First-principles data

According to r2SCAN+D3(BJ), HfSnS3Se in Cm (-2.4% uniaxial strain parallel to [010]) has a N(E) within ~0.2 eV of EF of 0.078 states/eV per atom, an E(ε) − E(0) of 5.795 meV/atom and a uniaxial tensile stress (negative in compression) of -3.065 GPa.

According to rVV10, VSnPtSe6 in Cm (↑↓↑↓ spin stacking of (010) planes) has a density ρ of 6.600 g/cm^3 and a mean distance to the closest neighbouring atom of 2.576 Å.

At the MACE-MPA-0 (machine-learned potential) level, Y4O3 in I4/mmm shows an average volume per atom of 16.5 Å^3/atom.

At the r2SCAN+SOC level, CdCu8 in I4/mmm shows a ΔEf of 0.04 eV atom⁻¹.

At the PBEsol+SOC level, Li2MnCl4 in I-4 (parallel spin alignment) shows a magnetic moment per atom of 0.71 μB per atom.

At the HSE06 level, Bi2Sb2Te3 in R-3m (remark: doubtful: it includes the strain energy of another functional's geometry) shows a ΔEf of -0.09 eV atom⁻¹.

According to PBEsol, In2SnGeSe4 in P2/m has a N(E) within ~0.2 eV of EF of 0.443 states/eV per atom.

Experiment gives WB (oC8, Cmcm) a = 3.19 Å (on the paper's own axes). Experiment gives unstrained WB (β, Cmcm) a density of 16 g/cm³. At the r²SCAN level, beta-WB in Cmcm (-0.8% uniaxial strain along [010]) shows an a-axis length of 3.170 Å, a cell length b of 8.382 Å, a lattice parameter c of 3.106 Å, a density ρ of 15.66 g/cm^3, a mean distance to the closest neighbouring atom of 2.097 Å and a shortest bond length from W to its first coordination sphere of 2.325 Å.

At the PET-OMat-S (machine-learned potential) level, Co2BiCu2In in P3m1 shows an elastic constant C44 of 23.41 GPa, an isotropic Poisson ratio (VRH) of 0.397, a longitudinal sound speed in the polycrystalline material of 3.227 km/s, a polycrystalline shear wave velocity of 1.331 km/s and a Debye temperature from elastic wave velocities of 178.6 K.

According to PBEsol, MgCeNi2P2 in P-3m1 has a N(E) within ~0.2 eV of EF of 0.676 states/eV per atom.

At the revTPSS level, ScNbN2 in P3m1 shows a N(E) within ~0.4 eV of EF of 0.273 states/eV per atom.

According to r²SCAN, Na8SF6 in R-3 has an average volume per atom of 15.3 Å^3/atom.

According to PBEsol, CoAl2SO8 in Cmmm ((001) biaxial strain, ε = -0.8%) has a N(E) within ~0.4 eV of EF of 0.234 states/eV per atom, a DOS spin polarization near EF of -60.05 %, a largest on-site spin moment of 0.670 μB, an E(ε) − E(0) of 1.598 meV/atom and an average in-plane normal stress (+ tensile, − compressive) of -3.517 GPa.

According to LDA, Fe4Co4PtNi in Amm2 (at 10 GPa) has a magnetic moment per atom of 1.46 μB per atom.

According to PBEsol, Ti5Ru4Al in P4/mmm (remark: without LO-TO splitting) has a highest Γ-point phonon frequency of 367 1/cm.

According to PET-OMat-S (machine-learned potential), TiCr5Ga2 in P-4m2 (remark: without LO-TO splitting) has a highest Γ-point phonon frequency of 325 1/cm.